{"compound": "additional C atom in a-Ta₄N₅", "system": "in one cell, at the highest saddle of the easiest endless path, with nearby atoms N 1.44, Ta 2.03, Ta 2.16, Ta 2.26, Ta 2.44 Å away, without zero-point energy", "method": "RPBE on rescaled r2SCAN geometries", "remark": "not checked against measurements; the glass itself settled at a site, which makes this unsure; for H in metallic glasses such barriers are mostly above the measured ones; a learned potential made the glass", "activation energy of diffusion [eV]": 2.56}
{"compound": "amorphous SiO2 with 4.1 OH per nm²", "system": "etch step (*O)SiF3 + HCl(g) + H2O(g) → *OH + H2O(g) + SiClF3(g) (HCl breaking the last Si-O back bond, with H2O as the proton's relay; once the site has reacted with 2 HF), at a site where one Si atom starts bonded to F at 1.56, F at 1.57, F at 1.57, O at 1.60 Å, 1.45 nm² cell", "method": "r2SCAN+rVV10", "remark": "one patch of a glass that a learned potential made; one site of one small amorphous model; the surface is metastable, as it has a lower form", "length of the new O-H bond in the product [Å]": 0.97}
{"compound": "indium zinc oxide (amorphous, 1 In per 1 Zn)", "system": "O atom (neighbours Zn at 1.90 Å (which has 4 O), Zn at 1.96 Å (4 O), In at 2.18 Å (5 O), In at 2.44 Å (6 O); 1.56 Å from the defect) at an O vacancy (charge +2; the missing O was bonded to 3 In and 2 Zn; nearest metals In at 2.0 Å, In at 2.4 Å, Zn at 2.5 Å, Zn at 2.7 Å and In at 2.7 Å), spectral broadening 1 eV, measured ZnO peak used as the energy calibration standard", "method": "r2SCAN with a full core hole", "remark": "such values missed their lab check; a learned potential made the glass", "onset of the O K-edge absorption (where the cross-section reaches 0.25 Mb) [eV]": 531.66, "centroid of the O K-edge absorption (over 528 to 548 eV) [eV]": 538.34, "peak energy of the O K-edge absorption (1st of 2 peaks) [eV]": 533.1, "peak energy of the O K-edge absorption (2nd of 2 peaks) [eV]": 537.6}
{"compound": "nitrided SiO₂/4H-SiC (polar faces)", "system": "Si atom (bonded to 4 O at 1.60 to 1.63 Å; 4.6 Å from the defect's centre; 4.9 Å into the amorphous SiO2 from the interface at the Si face (0001) of 4H-SiC) at interstitial H (charge +1; 1.6 Å into the amorphous SiO2 from the interface at the Si face (0001) of 4H-SiC) in a stack", "method": "r2SCAN ΔSCF on HSE06 geometries", "remark": "atoms' shifts narrowly missed their lab check; one small model of the interface; the frozen core made Si's shifts 12% too large in test molecules", "core-level Si 2p binding-energy shift (relative to the same atom without the defect) [eV]": 0.21}
{"compound": "the reaction Ir(C2H4)F5* → IrF5* + C2H4* on Ir(111)", "method": "harmonic transition-state theory on r2SCAN+rVV10//rev-vdW-DF2", "remark": "the same calculation in rev-vdW-DF2 missed its lab check on barriers; only an estimate, as no saddle converged", "log10 of the forward rate constant in s⁻¹ (200 °C)": -5.4, "log10 of the forward rate constant in s⁻¹ (300 °C)": -1.7, "log10 of the forward rate constant in s⁻¹ (400 °C)": 0.9, "log10 of the backward rate constant in s⁻¹ (300 °C, per site at unit coverages)": -5.4}
{"compound": "gas-phase dissociation HfCpCl2 → HfCpCl + Cl", "method": "ωB97M-V//ωB97X-D3(BJ)", "remark": "not checked against measurements; a ground state's spin is unsure; spin-contaminated", "bond dissociation energy at 0 K [eV]": 5.17}
{"compound": "the gas-phase dissociative electron attachment e⁻ + InH2(hmds) → InH(hmds) + H⁻", "system": "hmds: bis(trimethylsilyl)amido", "method": "ωB97M-V//ωB97X-D3(BJ)", "remark": "not checked against measurements", "thermochemical threshold energy at 0 K [eV]": 2.23}
{"compound": "H-terminated Ge(110) except at the reaction site", "system": "reaction SnH4(g) → SnH3* + H* (dissociative adsorption) at two bonded surface atoms (bare Ge and bare Ge), 1.36 nm² slab cell", "method": "RPBE//r2SCAN+rVV10", "remark": "r2SCAN+rVV10 missed its lab check on barriers", "activation barrier (from the adsorbed state) [eV]": 0.40, "transition-state energy (relative to the separated reactants) [eV]": 0.52, "reverse barrier [eV]": 1.60, "overall barrier (largest rise from any state to a later one) [eV]": 0.52}
{"compound": "α-PdCl₂(110) slab", "system": "reaction Pd* + 2 Cl* + 2 NH3(g) → Pd vacancy + PdCl2(NH3)2(g) at a top Pd atom (originally bonded to 4 Cl), lateral cell area of 1.55 nm²", "method": "rev-vdW-DF2//r2SCAN+rVV10", "remark": "not checked against measurements", "overall reaction energy per atom removed [eV]": 1.08}
{"compound": "gas-phase reaction Sn(NMe2)2 → Sn(NMe2) + NMe2", "method": "a collision-limit estimate on PBE0-D3(BJ)", "remark": "not checked against measurements", "log10 of an upper bound on the high-pressure rate constant in s⁻¹ (200 °C)": -6.7, "log10 of an upper bound on the high-pressure rate constant in s⁻¹ (300 °C)": -2.2, "log10 of an upper bound on the high-pressure rate constant in s⁻¹ (400 °C)": 1.0}
{"compound": "hydrogen interstitial close to the amorphous Al₂O₃/amorphous In₃GaZn₂O₈ interface", "system": "z = 0.5 Å into a-In₃GaZn₂O₈ (z = 0 at interface 1), nearest bonded atoms 1 O at q = +1, 1 Ga and 1 Zn at q = -1, εF = ε_VBM of a-In₃GaZn₂O₈, μ set by molecular H₂", "method": "HSE06", "remark": "one site in one model; not checked against measurements", "formation energy (charge +1) [eV]": -3.37, "formation energy (charge 0) [eV]": 2.39, "formation energy (charge -1) [eV]": 4.37}
{"compound": "gaseous Zr(GeH3)Cl3⁺", "system": "doublet, cation of: trichloro(germyl)zirconium", "method": "ωB97X-D3(BJ)", "zero-point energy [eV]": 0.719, "lowest harmonic wavenumber [cm-1]": 39, "highest harmonic wavenumber [cm-1]": 2291}